Computed values

HSE06 run on monoclinic Ti₃VO₆ [Pm], neutral missing Ti atom (site 2 of 3), 30-atom simulation cell (remark: doubtful) finished: net μ_spin per cell = 3 μB, maximum site-projected spin moment = 2.149 μB
SCAN run on cubic perovskite SrSiO₃, Nb atom occupying a Si lattice site, 1/8 substitution finished: net μ_spin per cell = 1 μB, maximum site-projected spin moment = 0.761 μB
r²SCAN run on monoclinic AgCoF₄ [P2/m], Rh atom occupying a Co lattice site, 1/4 substitution finished: net μ_spin per cell = 4.056 μB, maximum site-projected spin moment = 3.106 μB
rVV10 run on epsilon-MoO₃, Ag atom occupying a Mo lattice site, 1/8 substitution finished: net μ_spin per cell = 3 μB, maximum site-projected spin moment = 1.595 μB
r²SCAN run on Mg3CdZn3O7 [R3m], neutral Mg vacancy (site 1 of 3), 42-atom cell (remark: doubtful: the moment doesn't fit the electron count, so bands are partly filled on this k-mesh) finished: net μ_spin per cell = 1.75 μB, maximum site-projected spin moment = 0.453 μB
r2SCANh run on rhombohedral KInH [R-3m], neutral missing K atom, 24-atom simulation cell (remark: doubtful) finished: net μ_spin per cell = 0.000 μB, maximum site-projected spin moment = 0.000 μB
r2SCAN+D3(BJ) run on Sr4IrO6 [R-3c], Br substituting for O, 1 in 24 finished: net μ_spin per cell = 3 μB, maximum site-projected spin moment = 0.522 μB
LDA run on trigonal K₂PtC₆N₆ [P-31m], Ga atom occupying a C lattice site, 1/18 substitution finished: net μ_spin per cell = 1 μB, maximum site-projected spin moment = 0.588 μB
r2SCAN+D3(BJ) run on Ca2MgS3 [P-3m1], Sb substituting for Mg, 1 in 4 (remark: doubtful: the moment doesn't fit the electron count, so bands are partly filled on this k-mesh) finished: net μ_spin per cell = 0.703 μB, maximum site-projected spin moment = 0.228 μB
LAK run on ferroelectric LiTaO₃ [R3c], Ga atom occupying a Li lattice site, 1/8 substitution (remark: doubtful: the moment doesn't fit the electron count, so bands are partly filled on this k-mesh) finished: net μ_spin per cell = 0.741 μB, maximum site-projected spin moment = 0.113 μB
PBEsol run on hexagonal GaAl₂P₃ [P6₃mc], neutral missing Ga atom, 36-atom simulation cell (remark: doubtful) finished: net μ_spin per cell = 0.374 μB, maximum site-projected spin moment = 0.089 μB
optB88-vdW run on baryte (BaSO₄), neutral missing S atom, 48-atom simulation cell finished: net μ_spin per cell = 6 μB, maximum site-projected spin moment = 1.538 μB